{"compound": "Al4AsSb3", "space_group": "P-4m2", "method": "TM", "CBM effective mass [m_e]": 0.23}
{"compound": "VNi", "space_group": "P21/m", "system": "-1.6% uniaxial strain along [010]", "method": "DFT (LDA)", "atomic volume [Å³/atom]": 11}
{"compound": "Be2CuAlTe4", "space_group": "I-42m", "method": "DFT-PBEsol", "elastic-constant Debye temperature TD [K]": 280.6}
{"compound": "Zn3Te2Se", "space_group": "Immm", "method": "DFT (LDA)", "atomic volume [Å³/atom]": 20}
{"compound": "Hf3N4", "space_group": "R-3m", "method": "DFT-PBEsol", "relative energy vs. the I-43d polymorph [meV per atom]": 51.63}
{"compound": "Cs2ZrBr5I", "space_group": "I4mm", "method": "PET-MAD-S 1.6 (machine-learned potential)", "lowest zone-centre optic mode frequency (negative when imaginary) [cm^-1]": 13.26}
{"compound": "Ba2Cu3AgO4", "space_group": "C2/m", "system": "-2% [010] uniaxial strain", "method": "DFT-PBEsol", "atomic volume [Å³/atom]": 16}
{"compound": "Zn4SnTe5", "space_group": "I4/mmm", "method": "DFT-HSE06", "calculated energy band gap [eV]": 0.0}
{"compound": "Y3GaN", "space_group": "Pm-3m", "method": "DFT-HSE06", "remark": "doubtful: it includes the strain energy of another functional's geometry", "formation energy from the elements [eV/atom]": -1.1}
{"compound": "SnPbGe3Si3", "space_group": "Pm", "system": "+1.6% biaxial strain in the (001) plane", "method": "SevenNet-0 (machine-learned potential)", "remark": "without LO-TO splitting", "highest-frequency Γ mode without LO–TO splitting [cm^-1]": 334}
{"compound": "ZrTiTe4", "space_group": "C2/m", "system": "external pressure of 1 GPa", "method": "r²SCAN+D3(BJ)", "remark": "without LO-TO splitting", "highest-frequency Γ mode without LO–TO splitting [cm^-1]": 254}
{"compound": "Ti6P", "space_group": "P-31m", "method": "DFT-r2SCAN", "density of electronic states g(E) within roughly 0.2 eV on either side of the Fermi level [states/eV per atom]": 0.580}
{"compound": "Cs2S", "space_group": "Fm-3m", "method": "DFT-r2SCAN", "lattice constant a [Å]": 8.168, "theoretical density [g/cm^3]": 3.631, "average nearest-neighbour interatomic distance [Å]": 3.537, "expt.": "Cs2S (Pnma): density 4.19 g/cm³ (direct density measurement)"}
{"compound": "Au2Zn", "space_group": "Cmc21", "system": "on the lattice of Au2Al", "method": "r²SCAN+SOC", "calculated energy band gap [eV]": 0.0}
{"compound": "RbHS", "space_group": "P21/m", "system": "-0.75% biaxial strain in the (010) plane", "method": "DFT-r2SCAN", "remark": "without LO-TO splitting", "highest-frequency Γ mode without LO–TO splitting [cm^-1]": 2658}
{"compound": "ilmenite-type CaSnO3", "system": "biaxial ε∥ = -2%, (0001) plane", "method": "HSE06+BSE", "refractive index at 589 nm including excitonic effects": 1.996}
{"compound": "La2Au3Ga", "space_group": "Pmm2", "method": "PET-OMAD-S (machine-learned potential)", "remark": "doubtful: it relaxed to a cell whose proportions differ from the given one's by over 8%", "atomic volume [Å³/atom]": 23}
{"compound": "Pt3Te5Se", "space_group": "R3", "method": "vdW-DF-cx", "atomic volume [Å³/atom]": 24}
{"compound": "CuAlS2", "space_group": "P-4m2", "method": "r²SCAN+D3(BJ)-ATM", "⟨ε∞⟩": 5.945, "direction-averaged n(0)": 2.438, "expt.": "CuAlS2 (chalcopyrite, I-42d): refractive index 2.4"}
{"compound": "Si3C2Ge", "space_group": "I-4m2", "system": "biaxial ε∥ = +1.5%, (100) plane", "method": "DFT-HSE06", "atomic volume [Å³/atom]": 13}
{"compound": "Rh3P3I5Cl", "space_group": "P31m", "method": "r²SCAN+D3(BJ)", "lattice constant a [Å]": 6.389, "c [Å]": 8.432, "theoretical density [g/cm^3]": 5.970, "average nearest-neighbour interatomic distance [Å]": 2.450, "average distance between Rh and its 6 nearest neighbours [Å]": 2.532}
{"compound": "LaHSe2", "space_group": "P2_1/m", "system": "cell parameters taken from LaHS2", "method": "PBEsol+D3(BJ)", "calculated minimum direct band gap [eV]": 1.553}
{"compound": "SrHgF4", "space_group": "P4/nmm", "system": "2 + 2 superlattice", "method": "SevenNet-l3i5 (machine-learned potential)", "formation energy from the elements [eV/atom]": -2.7}
{"compound": "ZrTiS4Br3Cl", "space_group": "P1", "method": "rVV10", "bulk modulus B0 [GPa]": 25}